First-principles data

- Nb2Mn3Al(0001) slab in No. 194: DFT (r2SCAN) WF 4.2 eV
- Pd5GaAl2(221) slab in No. 65: DFT (r2SCAN) WF 4.8 eV
- La2Ir2Ga(101) slab in No. 15: DFT (r2SCAN) WF 3.1 eV
- In5Bi2Te(112) slab in No. 140: r2SCAN+rVV10 WF 4.2 eV
- Pt3Ga in P4/mbm, (102) surface: DFT (r2SCAN) WF 5.0 eV
- CsKSnBi(111) slab in No. 57: r2SCAN+rVV10 WF 2.3 eV
- Zr3S(111) slab in No. 86: DFT (r2SCAN) WF 3.4 eV
- CrB-type HfAl in Cmcm, (021) surface: DFT (PBEsol) WF 4.5 eV